Computed values

| formula | symmetry | system | method | remark | result |
|---|---|---|---|---|---|
| Li2CuAgF4 | P-6m2 | 1 + 1 superlattice | GGA-PBE | - | near-Fermi-level density of states (DOS, window half-width ≈ 0.4 eV) 0.265 states/eV per atom |
| ZrTiTa2Si3Ge | Pm | 1 + 1 superlattice | rev-vdW-DF2 | - | near-Fermi-level density of states (DOS, window half-width ≈ 0.4 eV) 0.551 states/eV per atom |
| Cu2AgIn | P4/mmm | - | WC | - | near-Fermi-level density of states (DOS, window half-width ≈ 0.4 eV) 0.267 states/eV per atom; Hill-averaged shear modulus G_H 34.85 GPa; Hill-averaged Young's modulus 95.54 GPa; highest zone-center phonon frequency of the computed cell 206.5 cm⁻¹ |
| TaNbCS | Imm2 | - | GGA-PBEsol | doubtful: the average over energy may be far from the value at the Fermi level itself, and can even change the other way | near-Fermi-level density of states (DOS, window half-width ≈ 0.4 eV) 0.185 states/eV per atom |
| dhcp palladium | - | - | DFT-LDA | doubtful | near-Fermi-level density of states (DOS, window half-width ≈ 0.4 eV) 1.722 states/eV per atom |
| PtNiSi2 | Pmn2_1 | - | WC | doubtful: the average over energy may be far from the value at the Fermi level itself, and can even change the other way | near-Fermi-level density of states (DOS, window half-width ≈ 0.4 eV) 0.297 states/eV per atom |
| ReMoSSeTe2 | P3m1 | 1 + 1 superlattice | rev-vdW-DF2 | - | near-Fermi-level density of states (DOS, window half-width ≈ 0.4 eV) 0.467 states/eV per atom |
| Ba2Sb | I4/mmm | - | GGA-PBEsol | - | near-Fermi-level density of states (DOS, window half-width ≈ 0.4 eV) 0.731 states/eV per atom |